Computed values

[RPBE] Dy5BS4 (I4/m), (001) surface (remark: on (001), next to B and Dy): DFT-RPBE N2 dissociation barrier relative to the adsorbed molecule = 0.28 eV, RPBE activation energy for N2 dissociation from the gas phase = 0.48 eV, final-state energy EFS for N2 dissociation (adjacent fragments, RPBE) = -3.20 eV
[RPBE] Hf2SiC (P63/mmc), (10-10) surface (remark: on (10−10), nearest to C and Si): DFT-RPBE N2 dissociation barrier relative to the adsorbed molecule = 1.51 eV, RPBE activation energy for N2 dissociation from the gas phase = 0.94 eV, final-state energy EFS for N2 dissociation (adjacent fragments, RPBE) = -1.06 eV, DFT-RPBE transition state energy for dissociative chemisorption of N2 = 0.938 eV
[RPBE] tetragonal Sc12ZrAl3 (P4/mmm), (001) surface (remark: on the Sc side of (001), next to Sc and Zr): DFT-RPBE N2 dissociation barrier relative to the adsorbed molecule = 0.52 eV, final-state energy EFS for N2 dissociation (adjacent fragments, RPBE) = -6.31 eV, DFT-RPBE transition state energy for dissociative chemisorption of N2 = -2.719 eV
[RPBE] rhombohedral Ti3Co4Zn (R-3m), (11-20) surface (remark: on (11−20), next to Co and Ti): DFT-RPBE N2 dissociation barrier relative to the adsorbed molecule = 0.55 eV, final-state energy EFS for N2 dissociation (adjacent fragments, RPBE) = -2.76 eV
[RPBE] orthorhombic FeCo6Al5 (Cmmm), (010) surface (remark: on (010), next to Al and Co): DFT-RPBE N2 dissociation barrier relative to the adsorbed molecule = 2.42 eV, RPBE activation energy for N2 dissociation from the gas phase = 2.07 eV, final-state energy EFS for N2 dissociation (adjacent fragments, RPBE) = 0.40 eV, DFT-RPBE transition state energy for dissociative chemisorption of N2 = 2.075 eV
[RPBE] post-perovskite CaIrO3, (130) surface (remark: on (130), next to Ir): DFT-RPBE N2 dissociation barrier relative to the adsorbed molecule = 3.05 eV, RPBE activation energy for N2 dissociation from the gas phase = 2.36 eV, final-state energy EFS for N2 dissociation (adjacent fragments, RPBE) = 2.07 eV, DFT-RPBE transition state energy for dissociative chemisorption of N2 = 2.361 eV
[RPBE] tetragonal CaMnC (P4/nmm), (001) surface (remark: on (001), next to C, Ca and Mn): DFT-RPBE N2 dissociation barrier relative to the adsorbed molecule = 1.70 eV, RPBE activation energy for N2 dissociation from the gas phase = 1.20 eV, DFT-RPBE transition state energy for dissociative chemisorption of N2 = 1.202 eV
[RPBE] Ti6GaSi (P-6m2), (0001) surface (remark: on the Ti3Si side of (0001), next to Ti): DFT-RPBE N2 dissociation barrier relative to the adsorbed molecule = 0.97 eV, DFT-RPBE transition state energy for dissociative chemisorption of N2 = -0.988 eV
[RPBE] WCo (P63/mmc), (10-10) surface (remark: on (10−10), next to Co and W): DFT-RPBE N2 dissociation barrier relative to the adsorbed molecule = 0.58 eV, final-state energy EFS for N2 dissociation (adjacent fragments, RPBE) = -1.15 eV, DFT-RPBE transition state energy for dissociative chemisorption of N2 = -0.213 eV